Simulation summary

At the rev-vdW-DF2 level, I in place of one Si atom 5.1 Å below the Si-terminated PtSi(011) surface (axes b < a < c) (remark: this method missed its lab check on pure metals) shows a substitution energy of I for Si (I referenced to gas-phase HI minus ½ H2, Si to solid Si) of 3.51 eV.

At the r²SCAN+rVV10 on rescaled rev-vdW-DF2 geometries level, a substitutional Pd atom in the top layer of Ru(0001) (remark: the same calculation in rev-vdW-DF2 missed its lab check on pure metals) shows an E_f(Pd_Ru) with respect to solid Pd and Ru of -0.25 eV and an energy of the impurity at this site relative to the same kind of site 4.2 Å deep (negative means more stable here) of -0.73 eV.

At the r²SCAN+rVV10 on rescaled rev-vdW-DF2 geometries level, substitutional Sb at a site 5.4 Å below the Cu(100) surface (remark: the same calculation in rev-vdW-DF2 missed its lab check on pure metals) shows a formation energy of substitutional Sb at the Cu site relative to SbH3(g) − 3/2 H2(g) and Cu(s) of -0.72 eV.

According to rev-vdW-DF2, the W_Ru defect 2.2 Å beneath the CsCl-type RuSi(110) surface with mixed Ru/Si termination (remark: this method missed its lab check on pure metals) has an E_f(W_Ru) with respect to solid W and Ru of 2.10 eV and an energy of the impurity at this site relative to the same kind of site 4.2 Å deep (negative means more stable here) of 0.33 eV.

According to r²SCAN+rVV10 on rescaled rev-vdW-DF2 geometries, substitutional Cu at a site 2.2 Å below the Nb(110) surface (remark: the same calculation in rev-vdW-DF2 missed its lab check on pure metals) has an E_f(Cu_Nb) with respect to solid Cu and Nb of 0.79 eV and an energy of the impurity at this site relative to the same kind of site 4.6 Å deep (negative means more stable here) of 0.38 eV.

According to r²SCAN+rVV10 on rescaled rev-vdW-DF2 geometries, boron incorporated at one lattice site of the silicon plane that terminates the (112) surface of tetragonal WSi2 (B displaced from the lattice site after relaxation) (remark: the same calculation in rev-vdW-DF2 missed its lab check on pure metals) has a formation energy of substitutional B at the Si site relative to BH3(g) − 3/2 H2(g) and Si(s) of -0.46 eV and an energy of the impurity at this site relative to the same kind of site 4.4 Å deep (negative means more stable here) of -1.18 eV.

According to r²SCAN+rVV10 on rescaled rev-vdW-DF2 geometries, the Al/Co-terminated (110) face of CoAl with one gallium atom substituted at a top-layer aluminum site (remark: the same calculation in rev-vdW-DF2 missed its lab check on pure metals; the slab may have a lower magnetic state) has a formation energy of substitutional Ga at the Al site relative to GaH3(g) − 3/2 H2(g) and Al(s) of -1.37 eV and an energy of the impurity at this site relative to the same kind of site 4.1 Å deep (negative means more stable here) of -0.49 eV.

According to RPBE on rescaled rev-vdW-DF2 geometries, Ni in place of one Si atom in the top plane of the Si-terminated C54-TiSi2(111) surface (axes a < b < c) (remark: the same calculation in rev-vdW-DF2 missed its lab check on pure metals; the clean surface is partly reconstructed) has an E_f(Ni_Si) referenced to solid Si and FM bulk Ni of 0.73 eV and an energy of the impurity at this site relative to the same kind of site 4.4 Å deep (negative means more stable here) of 0.13 eV.

At the BEEF-vdW on rescaled rev-vdW-DF2 geometries level, one Ta atom filling a single Si vacancy 0.6 Å beneath the Co/Si-terminated (100) facet of CoSi (remark: the same calculation in rev-vdW-DF2 missed its lab check on pure metals; the clean slab may be magnetic) shows an E_f(Ta_Si) with respect to solid Ta and Si of 0.88 eV.

According to rev-vdW-DF2, Cl in place of one Mo atom 2.4 Å below the Si-terminated hexagonal MoSi2(10-11) surface (Cl relaxes off the site) (remark: this method missed its lab check on pure metals; metastable, as a structure with a displaced host atom lies over 1 eV lower) has a substitution energy of Cl for Mo (Cl referenced to gas-phase HCl minus ½ H2, Mo to solid Mo) of 5.25 eV.

According to rev-vdW-DF2, the Mo_Ni defect 0.1 Å beneath the Ni/Si-terminated (010) surface of NiSi (unit cell with b < a < c) (remark: this method missed its lab check on pure metals) has an E_f(Mo_Ni) vs. solid Mo and FM bulk Ni of 1.39 eV and an energy of the impurity at this site relative to the same kind of site 5.0 Å deep (negative means more stable here) of -0.31 eV.

At the RPBE on rescaled rev-vdW-DF2 geometries level, the Mg_Al defect 4.3 Å beneath the Al/Rh-terminated (110) surface of RhAl (remark: the same calculation in rev-vdW-DF2 missed its lab check on pure metals) shows an E_f(Mg_Al) with respect to solid Mg and Al of 0.79 eV.

At the r²SCAN+rVV10 on rescaled rev-vdW-DF2 geometries level, B in place of one Zr atom 4.3 Å below the Si-terminated ZrSi2(021) surface (axes c < a < b, B relaxes off the site) (remark: the same calculation in rev-vdW-DF2 missed its lab check on pure metals; metastable, as a structure with a displaced host atom lies lower) shows a formation energy of substitutional B at the Zr site relative to BH3(g) − 3/2 H2(g) and Zr(s) of 4.44 eV.

According to r²SCAN+rVV10 on rescaled rev-vdW-DF2 geometries, S in place of one W atom 4.4 Å below the W(110) surface (remark: the same calculation in rev-vdW-DF2 missed its lab check on pure metals) has an E_f(S_W) referenced to H2S(g) − H2(g) and solid W of 2.69 eV.

According to rev-vdW-DF2, Ag in place of one Nb atom 3.3 Å below the Si-terminated NbSi2(10-12) surface (remark: this method missed its lab check on pure metals) has an E_f(Ag_Nb) with respect to solid Ag and Nb of 3.15 eV and an energy of the impurity at this site relative to the same kind of site 4.1 Å deep (negative means more stable here) of -0.35 eV.

At the rev-vdW-DF2 level, substitutional B at the Co site 3.8 Å below the Si-terminated CoSi2(111) surface (remark: this method missed its lab check on pure metals; the thin clean slab is slightly more stable with its upper planes slid) shows an incorporation energy of B in place of Co (B supplied by gaseous BH3 minus 3/2 H2, removed atom added to the ferromagnetic Co crystal) of 0.60 eV.

According to RPBE on rescaled rev-vdW-DF2 geometries, substitutional I at the Ir site 3.5 Å below the Si-terminated IrSi(011) surface (unit cell with b < a < c) (remark: the same calculation in rev-vdW-DF2 missed its lab check on pure metals; a whole plane shifted sideways, so it may depend on the slab's size; metastable, as a structure with a displaced host atom lies lower) has a substitution energy of I for Ir (I referenced to gas-phase HI minus ½ H2, Ir to solid Ir) of 4.99 eV.

According to RPBE on rescaled rev-vdW-DF2 geometries, Pt in place of one Rh atom 3.7 Å below the Rh(100) surface (remark: the same calculation in rev-vdW-DF2 missed its lab check on pure metals) has an E_f(Pt_Rh) with respect to solid Pt and Rh of -0.07 eV.

At the rev-vdW-DF2 level, substitutional P at a site 0.7 Å below the Mo(111) surface (remark: this method missed its lab check on pure metals) shows a formation energy of substitutional P at the Mo site relative to PH3(g) − 3/2 H2(g) and Mo(s) of -1.73 eV and an energy of the impurity at this site relative to the same kind of site 5.2 Å deep (negative means more stable here) of -1.71 eV.

At the r²SCAN+rVV10 on rescaled rev-vdW-DF2 geometries level, substitutional O at the Ta site 3.3 Å below the Si-terminated TaSi2(10-12) surface (O displaced from the lattice site after relaxation) (remark: the same calculation in rev-vdW-DF2 missed its lab check on pure metals) shows an E_f(O_Ta) referenced to H2O(g) − H2(g) and solid Ta of 3.67 eV and an energy of the impurity at this site relative to the same kind of site 4.2 Å deep (negative means more stable here) of -0.54 eV.

At the rev-vdW-DF2 level, Mn in place of one Al atom 4.7 Å below the Al(111) surface (remark: this method missed its lab check on pure metals) shows a substitutional formation energy referenced to a free Mn atom and solid Al of -4.28 eV.

According to RPBE on rescaled rev-vdW-DF2 geometries, substitutional Ti at the Ru site 1.3 Å below the Al-terminated RuAl(100) surface (remark: the same calculation in rev-vdW-DF2 missed its lab check on pure metals) has an E_f(Ti_Ru) with respect to solid Ti and Ru of 0.66 eV and an energy of the impurity at this site relative to the same kind of site 4.3 Å deep (negative means more stable here) of 0.75 eV.

At the RPBE on rescaled rev-vdW-DF2 geometries level, the Sc-terminated ScSi(010) surface with one Sc atom at 4.8 Å depth replaced by Mo (axes c < a < b) (remark: the same calculation in rev-vdW-DF2 missed its lab check on pure metals; run without spin, though it may be magnetic) shows an E_f(Mo_Sc) with respect to solid Mo and Sc of 1.45 eV.

According to RPBE on rescaled rev-vdW-DF2 geometries, substitutional Mn at a site 2.2 Å below the Ir(111) surface (remark: the same calculation in rev-vdW-DF2 missed its lab check on pure metals) has a substitutional formation energy referenced to a free Mn atom and solid Ir of -4.26 eV and an energy of the impurity at this site relative to the same kind of site 4.4 Å deep (negative means more stable here) of -0.34 eV.